First-principles data

crystal	case	theory	remark	enthalpy at 298 K with respect to the infinitely separated reactants [kJ/mol]
product-complex minimum on the gas-phase potential energy surface for MoOF4 + HOSiH2OSiH2OH → MoO(OSiH2OSiH2OH)F3 + HF	singlet; second reactant: a molecular model of a pair of neighbouring silanols; surface modeled: silica	r2SCAN-D4//ωB97X-D3(BJ)	not checked against measurements	-83.5
product complex of the gas-phase ligand exchange Rh(acac)3 + BH3 → RhH(acac)2 + BH2OC(CH3)(CHC(CH3)(O))	singlet; acac: acetylacetonate	PBE0-D3(BJ)//ωB97X-D3(BJ)	not checked against measurements	-166.7
association complex formed by RhCl(CO)2 and SiH(CH3)3 in the gas phase before they exchange ligands to yield RhH(CO)2 and SiCl(CH3)3	multiplicity: singlet	PW6B95-D3(BJ)//ωB97X-D3(BJ)	not checked against measurements	-95.0
an intermediate of the gas-phase oxidative addition CuCl + SiH2Cl2 → Cu(SiH2Cl)Cl2	singlet, with both the old and the new bonds, off the path	PBE0-D3(BJ)//ωB97X-D3(BJ)	not checked against measurements	-87.7
the reactant complex of the gas-phase ligand exchange RhCl(CO)2 + Al(CH3)3 → Rh(CH3)(CO)2 + Al(CH3)2Cl	singlet	r2SCAN-D4//ωB97X-D3(BJ)	not checked against measurements	-138.2
TaClF4···SiH2ClF product complex formed by gas-phase ligand exchange between TaF5 and SiH2Cl2	multiplicity: singlet	PW6B95-D3(BJ)//ωB97X-D3(BJ)	not checked against measurements	-49.0
NbClF4···SiH2ClF product complex formed by gas-phase ligand exchange between NbF5 and SiH2Cl2	multiplicity: singlet	ωB97M-V//ωB97X-D3(BJ)	not checked against measurements	-43.6
the reactant complex of the gas-phase protolysis RhCl(PF3)2 + N2H4 → Rh(NH2NH)(PF3)2 + HCl	singlet	r2SCAN-D4//ωB97X-D3(BJ)	not checked against measurements	-158.0
MoOClF3···Al(CH3)2F product complex formed by gas-phase ligand exchange between MoOF4 and Al(CH3)2Cl	multiplicity: singlet	ωB97M-V//ωB97X-D3(BJ) (ωB97X-V for some structures)	not checked against measurements	-112.8
intermediate of the gas-phase ligand exchange Al(CH3CH(CH3)O)(CH3)2 + BH3 → AlH(CH3CH(CH3)O)(CH3) + BH2CH3	singlet spin state, old bonds retained alongside the new	PW6B95-D3(BJ)//ωB97X-D3(BJ)	not checked against measurements	-134.7
ligand-exchange intermediate for TaF5(g) + BCl3(g) → TaClF4(g) + BCl2F(g)	singlet spin state, old bonds retained alongside the new	PW6B95-D3(BJ)//ωB97X-D3(BJ)	not checked against measurements	-24.4
the product complex of the gas-phase reaction RuCp2 + Si(OH)(NH2)3 → Ru(OSi(NH2)3)Cp + CpH	singlet; second reactant: a molecular model of a silanol on nitride; surface modeled: silicon nitride	PW6B95-D3(BJ)//ωB97X-D3(BJ)	not checked against measurements	131.7
reactant-side complex in the gas-phase protolytic ligand exchange AlF3 + HN(CH3)2 → Al(N(CH3)2)F2 + HF	multiplicity: singlet	r2SCAN-D4//ωB97X-D3(BJ)	not checked against measurements	-191.6
entrance-channel complex of the gas-phase RuCl2(CO)3 + Si2H6 → Ru(SiH3)Cl(CO)3 + SiH3Cl silylation	multiplicity: singlet	ωB97M-V//ωB97X-D3(BJ)	not checked against measurements	-84.2
association complex formed by NbBr5 and AlI3 in the gas phase before they exchange ligands to yield NbBr4I and AlBrI2	multiplicity: singlet	PW6B95-D3(BJ)//ωB97X-D3(BJ)	not checked against measurements	-60.3
reactant complex of the gas-phase abstraction Al(CH3CH(CH3)O)(CH3)2 + CH3 → Al(CH3CH(CH3)O)(CH2)(CH3) + CH4	total electron spin 1/2	PW6B95-D3(BJ)//ωB97X-D3(BJ)	not checked against measurements	-28.2
the reactant complex of the gas-phase oxidative addition Ru(cymene) + NH3 → RuH(cymene)(NH2)	triplet; cymene: p-cymene	r2SCAN-D4//ωB97X-D3(BJ) (ωB97X-V for some structures)	not checked against measurements	-109.5
complex of ReCl4 with SiH3Cl produced in the gas-phase abstraction reaction between ReCl5 and SiH3	total spin 3/2	ωB97M-V//ωB97X-D3(BJ)	not checked against measurements; strong spin-orbit coupling is left out	-257.8
ligand-exchange intermediate for ScBr3(g) + AlH3(g) → ScHBr2(g) + AlH2Br(g)	singlet spin state, old bonds retained alongside the new	r2SCAN-D4//ωB97X-D3(BJ)	not checked against measurements	-147.7
the reactant complex of the gas-phase reaction Ru(chd)(CO)2 + Si(OOH)(OSiH3)3 → RuH(OOSi(OSiH3)3)(chd)(CO)2	singlet; second reactant: a molecular model of a hydroperoxide; surface modeled: silica; chd: 1,3-cyclohexadiene	PW6B95-D3(BJ)//ωB97X-D3(BJ)	not checked against measurements	-117.1
reactant complex of the gas-phase abstraction Ir(acac)(cod) + H → Ir(cyclo[CH2CH2CHCHCH2CHCHCH])(acac) + H2	doublet; acac: acetylacetonate, cod: 1,5-cyclooctadiene	r2SCAN-D4//ωB97X-D3(BJ)	not checked against measurements	-137.6
silylation intermediate (RhCl(PF3)2 + SiH2Cl2 → Rh(SiHCl2)(PF3)2 + HCl, gas phase)	singlet spin state, its reacting bonds limited to the old rhodium–chlorine and the new rhodium–silicon	ωB97M-V//ωB97X-D3(BJ)	not checked against measurements	-99.7
reactant complex of the gas-phase ligand exchange Pt(MeCp)(CH3)3 + BCl3 → Pt(MeCp)(CH3)2Cl + BCl2CH3	multiplicity: singlet	r2SCAN-D4//ωB97X-D3(BJ)	not checked against measurements	-56.1
reactant complex of the gas-phase reaction Al(CH3CH(CH3)O)(CH3)2 + Si(OH)2(OSiH3)2 → Al(OSi(OH)(OSiH3)2)(CH3)2 + CH3CH(CH3)OH	singlet; second reactant: a molecular model of a geminal silanol; surface modeled: silica	PW6B95-D3(BJ)//ωB97X-D3(BJ)	not checked against measurements	-106.6